Simulation summary

With rVV10, we obtain for monoclinic ordered Sn0.5Ge0.5Se0.25S0.5Te0.25 in Pm a mean electron effective mass of 0.39 m_e.
Calculations on rhombohedral Al6GaP4As3 in R3m with PBEsol yield a mean electron effective mass of 0.33 m_e.
Calculations on orthorhombic Zn2SiO4 (zinc orthosilicate) in Pbam with vdW-DF2 yield a mean electron effective mass of 0.25 m_e.
Calculations on LaSeF in R-3m with TASK yield a mean electron effective mass of 1.10 m_e.
With revTPSS, we obtain for monoclinic ordered AuBS0.5TeSe0.5 in C2 a mean electron effective mass of 0.23 m_e.
With r2SCAN+rVV10, we obtain for triclinic TlVOBr3Cl in P1 (remark: doubtful) a mean electron effective mass of 1.21 m_e.
With LDA (VWN), we obtain for cubic ZrRhP in F-43m (remark: doubtful) a mean electron effective mass of 0.39 m_e.
Calculations on CuInSiS4 in I-4 with AM05 yield a mean electron effective mass of 0.29 m_e.
Calculations on orthorhombic CsCaI3 (caesium calcium iodide) in Cmcm with SG4 yield a mean electron effective mass of 0.67 m_e.
With r2SCAN, we obtain for tetragonal YAlOSe2 in P4/nmm (remark: doubtful) a mean electron effective mass of 0.94 m_e.
With HSE06, we obtain for monoclinic ordered GaAs0.2Sb0.8 in Cm a mean electron effective mass of 0.04 m_e.
Calculations on trigonal Mg7BeSe8 in P3m1 with r2SCAN yield a mean electron effective mass of 0.22 m_e.
With r2SCAN, we obtain for Cu2SiSe2Te in Imm2 a mean electron effective mass of 0.26 m_e.
Calculations on rhombohedral Pb3ZnSTe3 in R3m with PBEsol yield a mean electron effective mass of 0.84 m_e.
With PBEsol, we obtain for Sc3In3AlGaN8 in P2/m a mean electron effective mass of 0.25 m_e.
Calculations on monoclinic K2SnSeTe in P21/m with PBEsol yield a mean electron effective mass of 0.33 m_e.